Computed values

- rutile TiO2 with 2 Al for Ti and 1 O vacancy in 8 formula units, lowest arrangement found, (110) film at -2% biaxial strain, space group Cm, the ideal rutile cell's axes a ≤ b, single domain at 0 K and fixed strain: PBEsol (remark: the same calculation in r2SCAN+rVV10 missed its lab check; undoped rutile TiO2 comes out much too soft) mean static permittivity 27.2, static permittivity normal to the film 22.6, static permittivity along a 21.7, static permittivity along b 21.7, static permittivity along c 38.1
- slab model of the orthorhombic Pca21 HfO2 (111) surface (free-standing, 4 cation layers), polar axis c, bare: r2SCAN+rVV10 (remark: not checked against measurements) mean bond length of O bound to 2 cations (at the polarization's positive face) 2.05 Å, mean Bader charge of O bound to 2 cations (at the polarization's positive face) -1.31 e, mean bond length of O bound to 3 cations (at the polarization's positive face) 2.14 Å, mean Bader charge of O bound to 3 cations (at the polarization's positive face) -1.34 e, mean bond length of O bound to 4 cations (at the polarization's positive face) 2.17 Å, mean Bader charge of O bound to 4 cations (at the polarization's positive face) -1.34 e
- a-InGaZnO4 (cooling rate 3 K/ps), Zn atom (bonded to 4 O at 1.88 to 2.23 Å), defect-free, quenched sample 8: LAK on r2SCAN geometries (remark: such values missed their lab check; a learned potential made the glass) quadrupole coupling C_Q of ⁶⁷Zn 31.5 MHz
- Ag on Hf's site in amorphous Hf41Si11N48, mean over sites: r2SCAN (remark: not checked against measurements; a learned potential made the glass; some hops end in hardly any well; sites were chosen for an easy hop of the host's atom) barrier to hop into a neighbouring Hf vacancy 0.26 eV
- hcp-Os(0001)/bcc-W(110) interface, listed from the bottom up, matched at 15:14 surface cells, strained by up to 1%, each crystal's close-packed rows turned from the last one's by 11°: PBEsol (remark: the same calculation in r2SCAN missed its lab check; an idealized interface) work of adhesion (between the lower Os and the upper W) 5.81 J/m²
- amorphous In-Zn mixed oxide with a molar In-to-Zn ratio of 1:3, Zn atom (neighbours O at 1.87, 1.87 and 1.89 Å; nearest metal Zn at 3.10 Å; 2.71 Å from the defect) at an O vacancy (charge +2; the missing O was bonded to 1 In and 3 Zn; nearest metals Zn at 2.0 Å, Zn at 2.3 Å, In at 2.6 Å, Zn at 2.7 Å and Zn at 3.3 Å): r2SCAN ΔSCF (remark: not checked against measurements; a learned potential made the glass; without the cell's charged background, about 0.2 eV higher per unit of positive charge) core-level Zn 2p binding-energy shift (relative to its element's mean in the defect-free film) 0.28 eV
- bare Ru(0001) surface, reaction Hf(NO3)4 → HfN4O12* (with its ring open) at a full inhibitor layer of aniline (bound by aniline → C6H6N* + ½ H2; 1.9 per nm²), 1.57 nm² cell: rev-vdW-DF2//r2SCAN+rVV10 (remark: not checked against measurements; from a constrained structure, not a true saddle) transition-state energy (relative to the separated reactants) -2.99 eV, activation barrier (from the adsorbed state) -0.02 eV
- single silicon adatom on the silicon/zirconium-terminated (111) face of CrB-structured ZrSi, ideal cut, lowest-energy termination: r2SCAN (remark: not checked against measurements; the path runs obliquely to this direction) Vineyard attempt frequency (across [1-10]) 5.3 THz, magnitude of the saddle's imaginary frequency (across [1-10]) 4.4 THz